Calculated properties

As measured, BaGa2As2 (phase not stated) has a density of 5.53 g/cm³ (200 K, calculated from X-ray cell). Calculations on BaGa2As2 [P21/c] with r²SCAN+rVV10 yield a density of 5.56 g/cm^3, an E_compound − E_competing phases of -31 meV/atom and an E_coh per atom of 3.69 eV atom⁻¹.
In the lab, TlCaCl3 (phase not stated) shows a density of 3.77 g/cm³. With r2SCAN, we obtain for TlCaCl3 [Cmcm] a density of 4.10 g/cm^3, an E_compound − E_competing phases of -14 meV/atom and an E_coh per atom of 3.74 eV atom⁻¹.
Calculations on Y2RuIn [Fm-3m] with r2SCAN yield a density of 7.15 g/cm^3, an E_compound − E_competing phases of 118 meV/atom, an E_coh per atom of 4.64 eV atom⁻¹ and an electronic DOS g(EF) of 0.52 per eV per atom.
Calculations on Ni3Pt13 [Amm2] with r2SCAN yield a density of 19.24 g/cm^3, an E_compound − E_competing phases of 25 meV/atom, an E_coh per atom of 5.54 eV atom⁻¹ and an electronic DOS g(EF) of 1.11 per eV per atom.
Calculations on V4Ni5 [I4/mmm] (spin-paired calculation) with r2SCAN yield a density of 7.96 g/cm^3, an E_coh per atom of 4.79 eV atom⁻¹ and an electronic DOS g(EF) of 1.065 per eV per atom.
Calculations on LaHfSbO6 [P312] with r2SCAN yield a density of 6.84 g/cm^3, an E_compound − E_competing phases of 38 meV/atom and an E_coh per atom of 6.27 eV atom⁻¹.
Calculations on Ca5PbGe2 [I4/mcm] with r²SCAN+rVV10 yield a density of 4.00 g/cm^3, an E_coh per atom of 3.56 eV atom⁻¹ and an electronic DOS g(EF) of 0.114 per eV per atom.
Calculations on Li5InSn [R3m] with r2SCAN yield a density of 3.49 g/cm^3, an E_compound − E_competing phases of 4 meV/atom, an E_coh per atom of 2.33 eV atom⁻¹ and an electronic DOS g(EF) of 0.22 per eV per atom.
With r²SCAN+rVV10, we obtain for KScSe4 [P4/nbm] a density of 4.49 g/cm^3, an E_compound − E_competing phases of 29 meV/atom and an E_coh per atom of 3.88 eV atom⁻¹.
With r2SCAN, we obtain for Ba5Ga4Se10 [Fmm2] a density of 5.28 g/cm^3, an E_compound − E_competing phases of 7 meV/atom and an E_coh per atom of 4.08 eV atom⁻¹.
Calculations on Zn32Ta15VO72 [P3] with r2SCAN yield a density of 7.64 g/cm^3, an E_compound − E_competing phases of 33 meV/atom and an E_coh per atom of 5.41 eV atom⁻¹.
With r2SCAN, we obtain for Ru4Ir3 [P6_3/m] a density of 16.87 g/cm^3, an E_compound − E_competing phases of 15 meV/atom, an E_coh per atom of 6.67 eV atom⁻¹ and an electronic DOS g(EF) of 0.76 per eV per atom.
With r²SCAN+rVV10, we obtain for Pd(NO3)2 [P2_1/c] a density of 3.63 g/cm^3, an E_compound − E_competing phases of -32 meV/atom and an E_coh per atom of 3.81 eV atom⁻¹.
With r2SCAN, we obtain for KGe3As3 [Pbam] a density of 4.19 g/cm^3, an E_compound − E_competing phases of -23 meV/atom and an E_coh per atom of 3.28 eV atom⁻¹.
With r2SCAN, we obtain for NbTe5 [Cmcm] a density of 5.88 g/cm^3, an E_compound − E_competing phases of 48 meV/atom, an E_coh per atom of 3.23 eV atom⁻¹ and an electronic DOS g(EF) of 0.33 per eV per atom.
Calculations on Ca7Pb3O2 [Cmmm] with r2SCAN yield a density of 5.38 g/cm^3, an E_compound − E_competing phases of 80 meV/atom, an E_coh per atom of 3.89 eV atom⁻¹ and an electronic DOS g(EF) of 0.34 per eV per atom.